Calculated properties

gas-phase reaction Sn(dmap)2 + H2O → Sn(OH)(dmap) + Hdmap, dmap: 1-dimethylamino-2-propoxo by ωB97M(2)//PBE0-D3(BJ) (remark: not checked against measurements; the saddle lies below the separated products; the barrier from the reactants' complex may be much higher) => apparent enthalpy barrier of the single step at 298 K, relative to infinitely separated reactants 37.3 kJ/mol
gaseous Ni(C2H5)I(CO)3 by ωB97X-D3(BJ) => permanent electric dipole moment (μ) 4.51 D